Compound; Symmetry; Case; experiment; Functional; Remark; Result
monoclinic Bi4MgO12Zn; Pm; ε_biax = +1.6% in the (001) plane, all other strains zero; -; PET-OMat-S+D3(BJ) (machine-learned potential); -; "energy difference ΔE with respect to the unstrained lattice 4.919 meV atom⁻¹; avg. in-plane stress (+ = tension) 3.417 GPa"
orthorhombic ReRu2Si2Y; Cmmm; uniaxially strained by -1% along [100]; -; DFT-PBE; -; computed bandgap energy 0.00 eV
monoclinic AgO3S; P21/m; -; -; r2SCAN+D4; -; electron band mass 1.01 mₑ
trigonal SiSn; P3m1; -; -; DFT (LDA); -; DOS near EF (about ±0.2 eV) 0.168 states/eV per atom
tetragonal Ba2NbO6Ru; P4/mmm; pressurized to 7.5 GPa; -; r2SCAN+rVV10; -; "DOS near EF (about ±0.2 eV) 0.184 states/eV per atom; spin polarization near the Fermi level -77.54 %; max. atomic spin moment ms 0.717 μB"
CsCl-type BrCs; Pm-3m; -; band gap 7.3 eV (CsCl type, mostly low-temperature values); GW (G₀W₀@LDA); -; computed direct gap Eg,dir 6.541 eV
cubic ZrO2; Fm-3m; at 6 GPa; ZrO2 (cubic fluorite, Fm-3m) at ambient pressure: band gap 5.8 eV (indirect); GW (G₀W₀@PBEsol); -; computed bandgap energy 4.91 eV
trigonal Mo4SeTe7; P3m1; uniaxially strained by -1% along [1-100]; -; DFT-PBEsol; -; harmonic mean of the directional hole effective masses 1.693 mₑ
hexagonal Ga3In2Sc3; P-6m2; uniaxially strained by +2% along [0001]; -; DFT (LDA); -; "DOS near EF (about ±0.2 eV) 0.863 states/eV per atom; energy difference ΔE with respect to the unstrained lattice 2.811 meV atom⁻¹; uniaxial tensile stress (negative in compression) 2.178 GPa"
tetragonal Br2CaH2K2; P4/mmm; -; -; r2SCAN+D3(BJ); -; formation energy from the elements -1.39 eV atom⁻¹
tetragonal IrMn2Pd; P4/mmm; -; -; DFT-PBE; not the ground state; "mass per unit volume 11.57 g/cm³; mean nearest-neighbor separation 2.660 angstrom; unit cell dimension a 3.092 angstrom; c 6.129 angstrom; average of the 8 shortest interatomic distances from the Ir site 2.649 angstrom"
rhombohedral MgO6Zn5; R3; ε_biax = +2% in the (0001) plane, all other strains zero; -; HSE06@PBE; -; computed bandgap energy 2.73 eV